Calculated properties

We ran HSE06+D3(BJ) on an O dangling bond (backed by one Al) with added H near the interface of amorphous Al2O3 on monolayer MoS2 (0.3 Å from interface 2 on the amorphous Al2O3 side) (remark: one site in one model; shallow levels aren't counted; a lower structure may be missing; a form with H as a separate proton is probably lower) and found that its stable charge across the gap of monolayer MoS2 is 0.00 e.